Calculated properties

r²SCAN+U+rVV10 run on Cr1 F3 In1 [P-1, No. 2] finished: band-gap shift per unit pressure = -111 meV/GPa, computed dE_g/d ln V = 2.45 eV, computed slope of the minimum direct gap vs. ln(V/V0) = 3.24 eV, logarithmic derivative of the magnetic moment with respect to volume = 0.23, bulk modulus B = 22.0 GPa
r²SCAN+rVV10 run on CH8N3O3P [P2_1, No. 4] finished: band-gap shift per unit pressure = -105 meV/GPa, computed dE_g/d ln V = 1.51 eV, bulk modulus B = 14.4 GPa
r²SCAN+U run on Cr1 F6 Na1 Rb2 [Fm-3m, No. 225] finished: band-gap shift per unit pressure = 21.3 meV/GPa, computed dE_g/d ln V = -1.04 eV, computed slope of the minimum direct gap vs. ln(V/V0) = -1.04 eV, logarithmic derivative of the magnetic moment with respect to volume = 0.03, bulk modulus B = 48.8 GPa
r²SCAN run on F6 Ge1 Hf1 [Fm-3m, No. 225] finished: band-gap shift per unit pressure = -84.9 meV/GPa, computed dE_g/d ln V = 5.51 eV, computed slope of the minimum direct gap vs. ln(V/V0) = 5.51 eV, bulk modulus B = 64.9 GPa
r²SCAN run on double perovskite Sr2HoRuO6 (remark: 4f levels left out; 4f moments left out) finished: band-gap shift per unit pressure = -4.8 meV/GPa, computed dE_g/d ln V = 0.74 eV, computed slope of the minimum direct gap vs. ln(V/V0) = 0.64 eV, logarithmic derivative of the magnetic moment with respect to volume = 0.11, bulk modulus B = 154 GPa
r²SCAN+U+rVV10 run on Ni(NO3)2·4H2O [P-1, No. 2] finished: band-gap shift per unit pressure = -70.8 meV/GPa, computed dE_g/d ln V = 2.03 eV, computed slope of the minimum direct gap vs. ln(V/V0) = 1.71 eV, logarithmic derivative of the magnetic moment with respect to volume = -0.02, bulk modulus B = 28.7 GPa
r²SCAN run on Cr1 O6 Sr1 Te1 [P-31c, No. 163] finished: band-gap shift per unit pressure = -3.8 meV/GPa, computed dE_g/d ln V = 0.37 eV, computed slope of the minimum direct gap vs. ln(V/V0) = 0.29 eV, logarithmic derivative of the magnetic moment with respect to volume = 0.24, bulk modulus B = 95.8 GPa
r²SCAN+rVV10 run on Ba2AuO2Br [R-3m] finished: band-gap shift per unit pressure = -20.8 meV/GPa, computed dE_g/d ln V = 0.98 eV, computed slope of the minimum direct gap vs. ln(V/V0) = 0.98 eV, bulk modulus B = 47.4 GPa
r²SCAN run on CeThS4 [P4/mmm] finished: band-gap shift per unit pressure = 14.0 meV/GPa, computed dE_g/d ln V = -1.22 eV, computed slope of the minimum direct gap vs. ln(V/V0) = -1.35 eV, bulk modulus B = 87.3 GPa
r²SCAN run on C2 Cu1 Rb1 [P4_2/mmc, No. 131] finished: band-gap shift per unit pressure = -103 meV/GPa, computed dE_g/d ln V = 1.76 eV, computed slope of the minimum direct gap vs. ln(V/V0) = 1.76 eV, bulk modulus B = 17.2 GPa
r²SCAN+U run on Ba1 Cr2 Ni1 O8 [R-3, No. 148] finished: band-gap shift per unit pressure = -18.6 meV/GPa, computed dE_g/d ln V = 1.01 eV, computed slope of the minimum direct gap vs. ln(V/V0) = 0.94 eV, logarithmic derivative of the magnetic moment with respect to volume = -0.01, bulk modulus B = 54.0 GPa
r²SCAN run on Cu6VWSe8 [F-43m] finished: band-gap shift per unit pressure = -31.1 meV/GPa, computed dE_g/d ln V = 1.17 eV, logarithmic derivative of the magnetic moment with respect to volume = 0.26, bulk modulus B = 37.6 GPa